formula & system & theory & remark & result \\
\hline
an isolated pair of neutral Kr and Lu atoms & lowest electronic state found, relative to the separate atoms & scalar-relativistic PBE0 & not checked against measurements & interaction energy at a separation of 2.4 Å 1.447 eV; interaction energy at a separation of 2.6 Å 0.789 eV; interaction energy at a separation of 2.8 Å 0.446 eV; interaction energy at a separation of 3 Å 0.258 eV; interaction energy at a separation of 3.25 Å 0.129 eV; interaction energy at a separation of 3.5 Å 0.060 eV \\
free pair of neutral tungsten atoms & zero of energy at infinitely separated atoms, lowest electronic state obtained & scalar-relativistic Hartree-Fock & not checked against measurements; lacks spin-orbit coupling, which matters here & interaction energy at a separation of 1.1 Å 161.9 eV; interaction energy at a separation of 1.2 Å 98.17 eV; interaction energy at a separation of 1.3 Å 59.51 eV; interaction energy at a separation of 1.4 Å 36.03 eV; interaction energy at a separation of 1.5 Å 21.99 eV; interaction energy at a separation of 1.6 Å 13.63 eV \\
an isolated pair of neutral O and Kr atoms & lowest electronic state found, relative to the separate atoms & scalar-relativistic CCSD(T) & not checked against measurements & interaction energy at a separation of 0.15 Å 9610.8 eV; interaction energy at a separation of 0.2 Å 5567.8 eV; interaction energy at a separation of 0.25 Å 3596.2 eV; interaction energy at a separation of 0.3 Å 2384.7 eV; interaction energy at a separation of 0.35 Å 1625.6 eV; interaction energy at a separation of 0.4 Å 1142.2 eV \\
Mn–Br pair (neutral atoms, isolated) & zero of energy at infinitely separated atoms, lowest electronic state obtained & scalar-relativistic LDA & not checked against measurements & interaction energy at a separation of 0.6 Å 800.4 eV; interaction energy at a separation of 0.7 Å 477.4 eV; interaction energy at a separation of 0.8 Å 288.5 eV; interaction energy at a separation of 0.9 Å 175.0 eV; interaction energy at a separation of 1 Å 107.0 eV; interaction energy at a separation of 1.1 Å 67.53 eV \\
Al–Sn pair (neutral atoms, isolated) & zero of energy at infinitely separated atoms, lowest electronic state obtained & scalar-relativistic ωB97M-V & not checked against measurements & interaction energy at a separation of 2 Å 0.720 eV; interaction energy at a separation of 2.2 Å -0.992 eV; interaction energy at a separation of 2.4 Å -1.789 eV \\
N–Rb pair (neutral atoms, isolated) & zero of energy at infinitely separated atoms, lowest electronic state obtained & scalar-relativistic PBE0 & not checked against measurements & interaction energy at a separation of 0.15 Å 8685.2 eV; interaction energy at a separation of 0.2 Å 5033.2 eV; interaction energy at a separation of 0.25 Å 3257.8 eV; interaction energy at a separation of 0.3 Å 2184.5 eV; interaction energy at a separation of 0.35 Å 1496.2 eV; interaction energy at a separation of 0.4 Å 1053.9 eV \\
an isolated pair of neutral K and Xe atoms & lowest electronic state found, relative to the separate atoms & scalar-relativistic r2SCAN & not checked against measurements & interaction energy at a separation of 0.6 Å 1034.1 eV; interaction energy at a separation of 0.7 Å 626.6 eV; interaction energy at a separation of 0.8 Å 407.9 eV; interaction energy at a separation of 0.9 Å 277.8 eV; interaction energy at a separation of 1 Å 194.9 eV; interaction energy at a separation of 1.1 Å 137.6 eV \\
Si–Hf pair (neutral atoms, isolated) & zero of energy at infinitely separated atoms, lowest electronic state obtained & scalar-relativistic r2SCAN & not checked against measurements; lacks spin-orbit coupling, which matters here & interaction energy at a separation of 1.5 Å 11.91 eV; interaction energy at a separation of 1.6 Å 6.951 eV; interaction energy at a separation of 1.8 Å 0.985 eV; interaction energy at a separation of 2 Å -1.766 eV; interaction energy at a separation of 2.2 Å -2.738 eV \\